- magnesium tantalum copper arsenide (Mg2TaCu3As4) (space group P-42m): HSEsol V/N 20.1 Å³ per atom
- TaOBr3 (space group C2/m): r²SCAN+rVV10 bulk modulus K 26 GPa
- Bi2PTe3I3 (space group P31m), (2-1-12) face: r²SCAN+rVV10 surface energy σ 0.34 J m-2
- calcium zinc nitride (CaZn2N2) (space group P-3m1): r2SCAN meta-GGA modulus of rigidity 90 GPa, E 221 GPa
- lead manganese oxide (Pb2MnO4) (space group P-421c): r²SCAN+U ρ_calc 8.28 g/cc, signed distance to the hull of all other phases (positive above) 4 meV per atom
- beryllium gallium oxide (BeGa2O4) (space group R-3), (0001) face: r2SCAN meta-GGA valence band maximum below the vacuum level 6.81 eV
- Fe4Pd3Pt (space group P4/mmm): r2SCAN meta-GGA net magnetic moment μ 1.76 Bohr magnetons per atom
- iron cobalt aluminum silicide (Fe3Co3Al4Si2) (space group Imm2): DFT (PBEsol) V/N 10.8 Å³ per atom